Calculated properties

With optB88-vdW, we obtain for AuHf₄Zn (C2/m, monoclinic) a near-Fermi-level density of states (DOS, window half-width ≈ 0.4 eV) of 0.587 states/eV per atom.
Calculations on substitutional phosphorus on the carbon site (PC) in CSZr₂ MAX phase (1 in 8) with DFT-LDA yield a near-Fermi-level density of states (DOS, window half-width ≈ 0.4 eV) of 0.284 states/eV per atom.
With r²SCAN, we obtain for L12 LaPd₃ (remark: doubtful) a near-Fermi-level density of states (DOS, window half-width ≈ 0.4 eV) of 0.211 states/eV per atom.
With vdW-DF, we obtain for a neutral native lanthanum interstitial (Laᵢ) in La₂MnSb₄ (P4̄m2, tetragonal) (28-atom cell) a near-Fermi-level density of states (DOS, window half-width ≈ 0.4 eV) of 0.425 states/eV per atom, a cell spin magnetic moment of 0.002 μ_B and a largest single-site spin moment (m_max) of 3.957 μ_B.
Calculations on substitutional germanium on the silicon site (GeSi) in hR3-CaSi₂ (under -1.2% of biaxial strain in the (0001) plane, 1 in 32) with GGA-PBE (remark: doubtful) yield a near-Fermi-level density of states (DOS, window half-width ≈ 0.4 eV) of 0.211 states/eV per atom.
With SCAN, we obtain for Pd (Fm3̄m, cubic) (remark: doubtful) a near-Fermi-level density of states (DOS, window half-width ≈ 0.4 eV) of 1.527 states/eV per atom.
Calculations on B27-BTi with SCAN yield a near-Fermi-level density of states (DOS, window half-width ≈ 0.4 eV) of 0.492 states/eV per atom.
Calculations on C₅MoTa₃W (Imm2, orthorhombic) with r²SCAN yield a near-Fermi-level density of states (DOS, window half-width ≈ 0.4 eV) of 0.405 states/eV per atom.
With GFN1-xTB (tight binding), we obtain for Mo₂NbS₈W (P6̄m2, hexagonal) a near-Fermi-level density of states (DOS, window half-width ≈ 0.4 eV) of 0.245 states/eV per atom.
With GGA-PBE, we obtain for a (112̄0)-oriented surface of nickeline (AsNi) (P6₃/mmc, hexagonal) (9.1 Å film) a near-Fermi-level density of states (DOS, window half-width ≈ 0.4 eV) of 0.579 states/eV per atom.
With rev-vdW-DF2, we obtain for GeSSe (P3m1, trigonal) a near-Fermi-level density of states (DOS, window half-width ≈ 0.4 eV) of 0.235 states/eV per atom.
With GGA-PBE, we obtain for CuInSe₂ (R3m, rhombohedral) a near-Fermi-level density of states (DOS, window half-width ≈ 0.4 eV) of 0.178 states/eV per atom.
Calculations on substitutional platinum on the iridium site (PtIr) in A15 IrMo₃ (12.5% Pt) with r²SCAN yield a near-Fermi-level density of states (DOS, window half-width ≈ 0.4 eV) of 1.051 states/eV per atom.
With GGA-PBE, we obtain for CuLi₃ (Pm3̄m, cubic) a near-Fermi-level density of states (DOS, window half-width ≈ 0.4 eV) of 0.381 states/eV per atom, a modulus of rigidity (Hill average) of 11.86 GPa, an E_Hill of 30.99 GPa, a frequency of the highest optical mode at Γ in the computed cell of 414.9 cm-1, an enthalpy of mixing ΔH_mix with respect to pure Fm3̄m lithium and Fm3̄m copper of 15.98 meV atom⁻¹ and a Poisson's ratio from the Hill-averaged bulk and shear moduli of 0.306.
Calculations on a neutral copper vacancy (VCu) in MoSi2-type CuHf₂ (27-atom cell) with GGA-PBEsol yield a near-Fermi-level density of states (DOS, window half-width ≈ 0.4 eV) of 0.593 states/eV per atom.
Calculations on substitutional phosphorus (PSn) (site 1 of 2) in Sn (P6₃/mmc, hexagonal) (3.12% P) with GGA-PBEsol yield a near-Fermi-level density of states (DOS, window half-width ≈ 0.4 eV) of 0.161 states/eV per atom.
With DFT-LDA, we obtain for Ga₆NbV (C2/m, monoclinic) a near-Fermi-level density of states (DOS, window half-width ≈ 0.4 eV) of 0.303 states/eV per atom.
Calculations on substitutional sulfur on the carbon site (SC) in CN₄Ta₂W₃ (P6̄m2, hexagonal) (1 in 4) with rSCAN yield a near-Fermi-level density of states (DOS, window half-width ≈ 0.4 eV) of 0.365 states/eV per atom.
Calculations on substitutional chlorine on the nitrogen site (ClN) in AlHf₃N (Cmcm, orthorhombic) (1 in 6) with GGA-PBEsol yield a near-Fermi-level density of states (DOS, window half-width ≈ 0.4 eV) of 0.478 states/eV per atom.
With GGA-PBEsol, we obtain for substitutional aluminum (AlGa) in Ga (Cmce, orthorhombic) (1 in 32) (remark: doubtful) a near-Fermi-level density of states (DOS, window half-width ≈ 0.4 eV) of 0.223 states/eV per atom.
Calculations on C15 TaV₂ with DFT-LDA yield a near-Fermi-level density of states (DOS, window half-width ≈ 0.4 eV) of 1.003 states/eV per atom.
Calculations on a neutral H interstitial in MnB2 (P6/mmm) (24-atom cell) with GGA-PBEsol yield a near-Fermi-level density of states (DOS, window half-width ≈ 0.4 eV) of 0.308 states/eV per atom, a spin polarization near the Fermi level of 5.76 %, a cell spin magnetic moment of 0.158 μ_B and a largest single-site spin moment (m_max) of 2.029 μ_B.
Calculations on Ge₂Pt₃Zn₃ (Pm, monoclinic) with optB88-vdW yield a near-Fermi-level density of states (DOS, window half-width ≈ 0.4 eV) of 0.326 states/eV per atom.
With GGA-PBEsol, we obtain for Mn substituting for Cu in Cu (Fm-3m) (1 in 27) a near-Fermi-level density of states (DOS, window half-width ≈ 0.4 eV) of 0.334 states/eV per atom, a spin polarization near the Fermi level of -16.43 %, a cell spin magnetic moment of 3.613 μ_B and a largest single-site spin moment (m_max) of 3.365 μ_B.
Calculations on N₂VW (P6̄m2, hexagonal) with GGA-PBEsol yield a near-Fermi-level density of states (DOS, window half-width ≈ 0.4 eV) of 0.436 states/eV per atom.
With PBE+D3(BJ), we obtain for substitutional bromine on the sulfur site (BrS) in ordered HfS₀.₅SeTe₀.₅ (P3m1, trigonal) (under +1.2% of biaxial strain in the (0001) plane (on the ordered crystal's own axes), 1 in 4) a near-Fermi-level density of states (DOS, window half-width ≈ 0.4 eV) of 0.261 states/eV per atom.
Calculations on substitutional zirconium on the hafnium site (ZrHf) in HfSiTe (P4/nmm, tetragonal) (25% Zr) with PBE+D3(BJ) yield a near-Fermi-level density of states (DOS, window half-width ≈ 0.4 eV) of 0.203 states/eV per atom.
With DFT-LDA, we obtain for post-perovskite CaIrO₃ a near-Fermi-level density of states (DOS, window half-width ≈ 0.4 eV) of 0.523 states/eV per atom.
With DFT-LDA, we obtain for PbSe₂SnTe (R3m, rhombohedral) a near-Fermi-level density of states (DOS, window half-width ≈ 0.4 eV) of 0.485 states/eV per atom.
With optB88-vdW, we obtain for substitutional indium on the silicon site (InSi) in LuRu₂Si₂ (I4/mmm, tetragonal) (1 in 10) a near-Fermi-level density of states (DOS, window half-width ≈ 0.4 eV) of 0.507 states/eV per atom.
Calculations on a neutral Co interstitial in CoNiSi4 (Pmmn) (24-atom cell) with GGA-PBE yield a near-Fermi-level density of states (DOS, window half-width ≈ 0.4 eV) of 0.230 states/eV per atom.
Calculations on substitutional germanium on the silicon site (GeSi) in SiTi (Cmmm, orthorhombic) (25% Ge) with GGA-PBE yield a near-Fermi-level density of states (DOS, window half-width ≈ 0.4 eV) of 0.643 states/eV per atom.